Calculated properties

With LDA, we obtain for BaSrH4 (P4/mmm) a wavenumber of the lowest-lying optical phonon at the Brillouin zone centre (negative if imaginary) of 95.25 1/cm.